First-principles data

[r2SCAN] V6W5Al in Cmmm: formation enthalpy = -0.10 eV/atom
[r2SCAN] Fe4Ni3 in P6/mmm: magnetic moment = 1.93 μB per atom
[r²SCAN+U+rVV10] NH4Ni(HCO2)Cl2 in C2/c: mean Bader basin volume V_Bader of N = 15.9 Å3, mean Bader basin volume V_Bader of H = 3.3 Å3, mean Bader basin volume V_Bader of Ni = 9.6 Å3, mean Bader basin volume V_Bader of C = 6.7 Å3, mean Bader basin volume V_Bader of O = 15.1 Å3, mean Bader basin volume V_Bader of Cl = 28.4 Å3
[r2SCAN] Ca2Cu3As4 in Ibam: calculated VBM–CBM gap = 0.00 eV
[r²SCAN+rVV10 shifted to the HSE06 gap] C13H20Br2O5 in P1: principal index of refraction at λ = 589 nm with vibration direction 22° from c = 1.59, real part of the refractive index at 589 nm with the electric field 18° off the a axis = 1.64, n (λ = 589 nm, E at 39° to b) = 1.68
[r2SCAN] CeZn2Ga2 in I4/mmm: interband imaginary permittivity ε″ at 3 eV = 18, interband imaginary permittivity ε″ at 5 eV = 8.0
[r2SCAN] Ca2PdAu3Ga4 in P-4m2: bulk elastic modulus = 87 GPa
[r2SCAN] CsGaSiO4 in P6_3: linear pressure coefficient of Eg = 70.7 meV/GPa, calculated hydrostatic deformation potential of the gap (dE_g/dlnV) = -4.91 eV, calculated volume deformation potential of the minimum direct band gap = -5.12 eV, bulk modulus B = 69.4 GPa
[r²SCAN+U] Cs2RbCrOF5 in Fmm2: calculated VBM–CBM gap = 0.74 eV
[r²SCAN+U] TlPbNpBr6 in P-31c: calculated minimum vertical gap between the valence and conduction bands = 2.75 eV, calculated Eg^SOC = 2.25 eV
[r2SCAN] Ce2YRu2 in C2/c: ε′(633 nm) = 6.0, absorptive part ε2 of the complex permittivity for 633 nm light = 23
[r²SCAN+U] InGaTiF6 in C2: magnitude of the Ga quadrupole coupling constant = 31.1 MHz, position of the highest-frequency peak in the gallium NQR spectrum = 15.8 MHz, EFG Vzz (Ti) = 1.91 ×10²¹ V/m², titanium electric field gradient (EFG) asymmetry parameter = 0.32, magnitude of the Ti quadrupole coupling constant = 11.4 MHz, position of the highest-frequency peak in the titanium NQR spectrum = 2.42 MHz